Relaxed structures from a DFT study of gaseous WCl5(NiPr2); name: pentachloro(diisopropylamido)tungsten

They can include metastable forms and fragments. An ion may have rearranged or come apart. Learned potentials proposed many of the starting structures.

The neutral form of WCl5(NiPr2) (6 C, 5 Cl, 14 H, 1 N and 1 W atoms, singlet), relaxed in ωB97X-D3(BJ):
27
pbc="F F F"
W -2.271 0.353 -0.889
Cl -4.417 0.686 -1.744
Cl -3.247 -0.773 0.858
Cl -2.487 2.328 0.28
Cl -2.16 -1.609 -2.095
Cl -1.482 1.51 -2.71
C 1.417 -1.489 -0.729
C 0.632 -0.242 -1.123
C 1.539 0.968 -1.383
N -0.501 0.078 -0.199
C -0.247 0.183 1.272
C -0.11 -1.19 1.943
C 0.893 1.13 1.636
H 2.059 -1.326 0.148
H 0.75 -2.341 -0.538
H 2.072 -1.755 -1.573
H 0.147 -0.478 -2.075
H 2.308 1.091 -0.611
H 2.05 0.816 -2.346
H 0.957 1.896 -1.458
H -1.157 0.637 1.673
H -0.358 -1.079 3.01
H 0.908 -1.592 1.877
H -0.811 -1.918 1.513
H 0.854 1.3 2.723
H 1.882 0.712 1.403
H 0.783 2.103 1.138

The cation of WCl5(NiPr2) (6 C, 5 Cl, 14 H, 1 N and 1 W atoms, charge +1, doublet), relaxed in ωB97X-D3(BJ):
27
pbc="F F F"
W -2.486 0.517 -1.002
Cl -4.499 0.933 -1.815
Cl -1.896 2.617 -0.435
Cl -1.521 0.823 -3.013
Cl -3.301 0.189 1.071
Cl -2.442 -1.714 -1.312
C 1.351 -1.667 -0.466
C 0.578 -0.488 -1.059
C 1.511 0.618 -1.596
N -0.451 0.094 -0.182
C -0.159 0.401 1.228
C -0.285 -0.874 2.09
C 1.155 1.144 1.476
H 2.022 -1.378 0.352
H 0.675 -2.461 -0.12
H 1.974 -2.084 -1.272
H 0.025 -0.88 -1.92
H 2.314 0.857 -0.89
H 1.971 0.248 -2.524
H 0.965 1.541 -1.835
H -0.962 1.076 1.542
H -0.473 -0.559 3.127
H 0.633 -1.472 2.076
H -1.125 -1.507 1.772
H 1.17 1.428 2.539
H 2.044 0.53 1.286
H 1.215 2.067 0.883

The anion of WCl5(NiPr2) (6 C, 5 Cl, 14 H, 1 N and 1 W atoms, charge -1, doublet), relaxed in ωB97X-D3(BJ):
27
pbc="F F F"
W -2.281 0.366 -0.882
Cl -4.507 0.723 -1.739
Cl -2.35 2.539 0.022
Cl -1.476 1.264 -2.9
Cl -3.29 -0.501 1.058
Cl -2.326 -1.788 -1.829
C 1.304 -1.669 -0.57
C 0.58 -0.423 -1.082
C 1.569 0.664 -1.532
N -0.487 0.08 -0.189
C -0.19 0.362 1.232
C -0.092 -0.901 2.102
C 0.998 1.299 1.46
H 1.991 -1.448 0.261
H 0.585 -2.437 -0.248
H 1.906 -2.089 -1.393
H 0.048 -0.738 -1.986
H 2.364 0.849 -0.796
H 2.05 0.343 -2.47
H 1.039 1.605 -1.735
H -1.071 0.905 1.587
H -0.284 -0.625 3.153
H 0.9 -1.373 2.059
H -0.854 -1.633 1.806
H 0.993 1.622 2.514
H 1.965 0.81 1.269
H 0.917 2.196 0.828

The neutral form of WCl4(NiPr2) (6 C, 4 Cl, 14 H, 1 N and 1 W atoms, doublet), relaxed in ωB97X-D3(BJ):
26
pbc="F F F"
W 1.797 -0.546 -1.086
Cl 3.268 0.555 0.372
Cl 3.026 -2.436 -0.69
Cl 2.393 0.92 -2.687
Cl 0.686 -1.78 -2.742
C -1.266 -1.9 0.579
C 0.036 -1.157 0.865
C 0.152 -0.584 2.274
N 0.27 -0.103 -0.149
C -0.652 1.046 -0.264
C -1.323 1.051 -1.635
C 0.085 2.347 0.05
H -2.137 -1.238 0.707
H -1.376 -2.741 1.28
H -1.266 -2.295 -0.447
H 0.864 -1.886 0.739
H -0.657 0.135 2.478
H 0.074 -1.396 3.013
H 1.12 -0.08 2.406
H -1.422 0.883 0.506
H -2.074 1.855 -1.676
H -1.818 0.091 -1.837
H -0.586 1.225 -2.433
H 0.857 2.552 -0.706
H -0.629 3.185 0.052
H 0.578 2.297 1.031

The cation of WCl4(NiPr2) (6 C, 4 Cl, 14 H, 1 N and 1 W atoms, charge +1, singlet), relaxed in ωB97X-D3(BJ):
26
pbc="F F F"
W 1.465 -0.806 -1.405
Cl 1.883 0.526 -3.109
Cl 3.263 0.07 -0.308
Cl -0.093 -1.894 -2.666
Cl 2.464 -2.802 -1.164
C -1.405 -1.663 0.879
C 0.035 -1.162 0.902
C 0.497 -0.566 2.227
N 0.249 -0.171 -0.205
C -0.51 1.119 -0.193
C -1.436 1.196 -1.403
C 0.453 2.296 -0.073
H -2.113 -0.863 1.141
H -1.513 -2.464 1.625
H -1.673 -2.073 -0.106
H 0.694 -2.022 0.671
H -0.144 0.273 2.535
H 0.432 -1.341 3.006
H 1.54 -0.221 2.171
H -1.119 1.063 0.72
H -2.073 2.087 -1.304
H -2.085 0.312 -1.472
H -0.87 1.292 -2.342
H 1.062 2.417 -0.982
H -0.131 3.217 0.065
H 1.127 2.182 0.788

The anion of WCl4(NiPr2) (6 C, 4 Cl, 14 H, 1 N and 1 W atoms, charge -1, triplet), relaxed in ωB97X-D3(BJ):
26
pbc="F F F"
W 1.724 -0.233 -1.551
Cl 3.713 0.072 -0.335
Cl 2.082 -2.619 -1.417
Cl 1.911 2.065 -2.215
Cl 0.816 -0.669 -3.677
C -0.785 -2.138 0.695
C 0.348 -1.124 0.866
C 0.361 -0.474 2.252
N 0.35 -0.132 -0.236
C -0.771 0.837 -0.189
C -1.454 0.984 -1.548
C -0.351 2.193 0.385
H -1.778 -1.667 0.78
H -0.716 -2.921 1.468
H -0.701 -2.618 -0.291
H 1.291 -1.675 0.77
H -0.572 0.069 2.476
H 0.482 -1.257 3.019
H 1.207 0.224 2.34
H -1.518 0.402 0.496
H -2.357 1.61 -1.444
H -1.747 0 -1.944
H -0.785 1.457 -2.28
H 0.385 2.674 -0.274
H -1.232 2.852 0.471
H 0.099 2.087 1.382
